Simulation summary

formula  symmetry  system  theory  mean in-plane tensile surface stress [N/m]
O1 Ti3(0001) surface  No. 163  terminated by half a plane of O, with 3 Ti beneath  r2SCAN meta-GGA  0.5
α-B(10-14) surface  No. 166  B-terminated, with B beneath  r2SCAN meta-GGA  0.6
Nb5 Si3(001) surface  No. 140  terminated by half a plane of Si, with 2 Nb beneath  r2SCAN meta-GGA  0.1
Ni1 Pt1(100) surface  No. 12  Ni-terminated, with Pt beneath  r2SCAN meta-GGA  2.6
AgCd2InS4  I-42m  (101) surface, ending in half a plane of Ag over S  r2SCAN+rVV10  -0.1
Co3 Fe1 Ga4(110) surface  No. 123  Co3 Fe1 Ga4-terminated, with Co3 Fe1 Ga4 beneath  r2SCAN meta-GGA  2.6
Co2 Sc3 Si3(010) surface  No. 63  terminated by 2 Sc, with 2 Si beneath  r2SCAN meta-GGA  0.7
C3 Hf2 Nb2(100) surface  No. 12  terminated by half a plane of C, with Hf beneath  r2SCAN meta-GGA  0.7
defect zinc-blende Si3P4(100) surface  -  terminated by half a plane of Si, with 2 P beneath  r2SCAN meta-GGA  0.8
Ge1 Rh1 Ta1(001) surface  No. 62  Rh-terminated, with Ge beneath  r2SCAN meta-GGA  4.2
O1 Zr3(10-10) surface  No. 182  Zr2O-terminated, with 2 Zr beneath  r2SCAN meta-GGA  1.1
Ba3 Nb2 O9 Sr1(01-11) surface  No. 164  terminated by half a plane of BaO, with Ba beneath  r2SCAN meta-GGA  0.3
beta-ZnP2  P21/c  (100) surface, ending in Zn over P  r2SCAN meta-GGA  -0.1
Bi1 Nb1 O4(110) surface  No. 36  O-terminated, with Bi, O and O beneath  r2SCAN meta-GGA  1.2
C15 ScIr2(100) surface  No. 227  terminated by half a plane of Sc, with 2 Ir beneath  r2SCAN meta-GGA  2.1
As1 Au1 Ca1(10-12) surface  No. 194  AuAs-terminated, with 2 Ca beneath  r2SCAN meta-GGA  0.4